Computed values

DFT-HSE06 gives interstitial K in rhombohedral LaAlO3 (space group R-3c) (in the lowest form on its migration path) (remark: rough, as the host's stress is far from linear; a rival form or path lies close; not checked against measurements) a lowest principal value of the elastic dipole (positive if it expands the crystal) (charge +1, Fermi level at the valence band top) of 26.2 eV, a middle principal value of the elastic dipole (positive if it expands the crystal) (charge +1, Fermi level at the valence band top) of 30.0 eV and a highest principal value of the elastic dipole (positive if it expands the crystal) (charge +1, Fermi level at the valence band top) of 43.7 eV. r²SCAN with half a core hole predicts that an O atom (of a hydroxyl; neighbours Zn at 2.05 Å (which has 4 O), In at 2.22 Å (5 O), In at 2.25 Å (6 O); H at 0.966 Å; 0.97 Å from the defect) at interstitial H (charge +1; as a hydroxyl; nearest metals Zn at 2.5 Å, In at 2.8 Å, In at 2.8 Å, Ga at 3.0 Å and In at 3.1 Å) in a-InGaZnO$_4$ model prepared by cooling at 270 K/ps (remark: such values missed their lab check; a learned potential made the glass) has a shift of the onset of the O K-edge absorption (relative to the same atom without the defect) of 2.77 eV and a shift of the centroid of the O K-edge absorption (relative to the same atom without the defect) of 1.43 eV. DFT-r2SCAN gives an O atom (bonded to 2 In and 1 Zn; to 4 In without the defect; 3.01 Å from the defect) at interstitial H (charge -1; as H on metal; nearest metals In at 1.8 Å, In at 1.9 Å, In at 3.0 Å, In at 3.4 Å and Zn at 3.7 Å) in amorphous In-Zn mixed oxide with a molar In-to-Zn ratio of 2:1 (remark: such values missed their lab check; a learned potential made the glass; usually not the lowest form at this charge; includes a lasting rearrangement of the glass) a quadrupole coupling C_Q of ¹⁷O of 3.49 MHz and a field-gradient asymmetry η of 0.53. transition-state theory on r²SCAN+rVV10 gives the reaction O-Cu(acac)* + HCOOH → O-Cu(O2CH)* + Hacac (co-reactant's ligand exchange; following O-H* + Cu(acac)2 → O-Cu(acac)* + Hacac; the grafted Cu is bonded to one O of the surface) on α-cristobalite SiO$_2$(101) with 4.9 single Si-OH groups per nm² (1.63 nm² cell) (remark: this method missed its lab check on barriers; a higher saddle may lie on the way; the products lie above the transition state) a log10 of the rate constant of crossing the barrier in s⁻¹ (from the adsorbed state, 100 °C) of -1.0, a log10 of the rate constant of crossing the barrier in s⁻¹ (from the adsorbed state, 200 °C) of 2.0, a log10 of the rate constant of crossing the barrier in s⁻¹ (from the adsorbed state, 300 °C) of 4.0 and a log10 of the rate constant of crossing the barrier in s⁻¹ (from the adsorbed state, 400 °C) of 5.4. optB88-vdW//rev-vdW-DF2 gives the reaction Al(CH$_3$CH(CH$_2$)CH$_3$)2Br* → Al(CH$_3$CH(CH$_2$)CH$_3$)2* + Br* on Al-terminated D023-ZrAl$_3$(110) (remark: this method puts whole depositions too far uphill) a reaction energy (each species adsorbed separately) of -0.12 eV. r²SCAN+rVV10 gives the band of the wag of SiH2 bonded to C and Si (mixed with the rock of CH3 bonded to Si; Si-C stretch of CH3 bonded to Si; one mode per cell) at the reacting site after the step SiH3CH3(g) → SiH2CH3* + H* (at an adatom and the nearest rest atom (bare Si and bare Si)) on clean, adatom-reconstructed silicon(111)-2×2 surface (1.5 nm² cell) (remark: not checked against measurements; the product may have lower forms) an infrared intensity (per cell, field normal to the surface) of 4.2 km/mol. HSE06-D3(BJ)//r²SCAN+rVV10 gives the ligand transfer F* + NbCl5 → Cl* + NbFCl4, which hands Cl to the added Zr atom (originally bonded to 6 F) on β-ZrF4(100) with one added ZrF4 unit (1.54 nm² cell) (remark: r2SCAN+rVV10 missed its lab check on barriers; a higher saddle may lie on the way; a lower path may exist) an activation barrier (from the adsorbed state) of 0.35 eV, a transition-state energy (relative to the separated reactants) of -0.69 eV, a reverse barrier (from the adsorbed products) of 0.40 eV and an overall barrier (largest rise from any state to a later one, desorption included) of 1.15 eV. PBEsol on r²SCAN geometries predicts that the recoil ejection of O from the surface of initially bare Ru(10-10), then modified (added O: 1.1 per nm²) (kick along the outward normal to the O atom, which has 3 O-Ru bonds to the surface and is outermost, 0.92 nm² cell at 0 K) (remark: the same calculation in r2SCAN missed its lab check on differences between elements' cohesive energies) has a frozen-atom removal energy (to take neutral O far away with every atom frozen) of 6.43 eV. harmonic transition-state theory on rev-vdW-DF2 predicts that the reaction Hf(CH3O)(MeCp)2* → Hf(CH3O)(MeCp)* + (MeCp)* on Si-terminated HfSi(210) (axes b < c < a) (remark: this method missed its lab check on barriers; DFT didn't follow the whole path) has a log10 of the forward rate constant in s⁻¹ (200 °C) of 7.1, a log10 of the forward rate constant in s⁻¹ (300 °C) of 8.2, a log10 of the forward rate constant in s⁻¹ (400 °C) of 9.0 and a log10 of the backward rate constant in s⁻¹ (300 °C, per site at unit coverages) of 3.5. HSE06//r²SCAN+rVV10 gives the reaction H(g) → H(surface) on H-passivated 4H-SiC(000$\bar{1}$), one H on each outermost C, after 4.1 H per nm² have been taken up (0.98 nm² cell) (remark: r2SCAN+rVV10 missed its lab check on metals; a rebuilt layer, which a real surface needn't reach; on the hexagonally stacked one of this polytype's two terraces) a mean reaction energy (from zero up to this coverage) of -1.89 eV. r²SCAN+rVV10 predicts that polar orthorhombic ZrO$_2$ (space group 29) with cation-site Nd at 6.25% and compensating O vacancies on 1.56% of the O sublattice ((001) film at -2% biaxial strain, one quasi-random Zr30Nd2O63 cell, uniform polarization reversal with oxygen crossing the cation planes, through Pbcm) (remark: this method missed its lab check; real films switch at far lower fields) has an intrinsic coercive field from the path's steepest slope (forward) of 15.1 MV/cm and an intrinsic coercive field from the path's steepest slope (backward) of 13.3 MV/cm. DFT-PBEsol predicts that a 6-atom Fe cluster on monolayer MoTe2 (lowest form found, unreacted with the surface) (remark: the same calculation in r2SCAN+rVV10 missed its lab check; a larger cell may hold a lower, longer shape; rests on an intact structure that is metastable against reacting with the surface) has an energy to split into adsorbed clusters of 4 and 2 atoms of 1.91 eV and an energy to split into adsorbed clusters of 3 and 3 atoms of 0.55 eV.